DFT results

gaseous SbMe2, name: dimethylantimony; ωB97M-V//ωB97X-D3(BJ); Sb(5p) character of the attached electron's orbital at the anion's equilibrium geometry 95 %; √⟨r²⟩ of the excess-electron orbital at the anion's equilibrium structure 2.0 angstrom